r2SCAN meta-GGA run on ZnRh5Mg2Si2 in P4/mbm finished: worst-axis ρ0λ = 50.9 ×10⁻¹⁶ Ω m²